{"compound": "rhombohedral zinc vanadium oxide (Zn11VO12)", "space_group": "R3, no. 146", "method": "DFT (r2SCAN)", "remark": "the magnetic order is undecided", "net magnetization [μB per atom]": 0.1}
{"compound": "tetragonal rubidium vanadium oxide (Rb2V3O8)", "space_group": "P4bm, no. 100", "method": "DFT (r2SCAN)", "remark": "the magnetic order is undecided", "net magnetization [μB per atom]": 0.1}
{"compound": "tetragonal CaO10Si2Sr5", "space_group": "P4/mcc, no. 124", "method": "hybrid DFT (HSE06)", "mean atomic volume [Å^3/atom]": 14}
{"compound": "tetragonal C2Hf2NZr", "space_group": "P4/nmm, no. 129", "method": "DFT (r2SCAN)", "mass per unit volume [g/cm3]": 10.88, "signed distance to the hull of all other phases (positive above) [meV per atom]": 18, "atomization energy per atom [eV atom⁻¹]": 7.83, "D(EF) [per eV per atom]": 0.21}